DFT results

Q: What does r2SCAN+U give for NaMnCrF6 [P321, #150]?
A: The mass per unit volume is 3.49 g/cc and the E_hull (compound itself excluded from the hull) is -13 meV atom⁻¹.
Experimentally, it has a density of 3.52 g/cm³ (single crystal).

Q: What does r2SCAN give for Sc4HfN4 [R-3m, #166]?
A: The compression modulus is 165 GPa.

Q: What does r2SCAN-L give for Rb2NaGaF6 [Fm-3m] (element: F)?
A: The change in mean ¹⁹F isotropic shielding with volume is 0.83 ppm per % and the max. ¹⁹F chemical shielding span (σ33 − σ11) is 43 ppm.

Task: estimate the HSE06 result for NaBa3SbO6 [R-3c].
Answer: theoretical Eg^dir 4.84 eV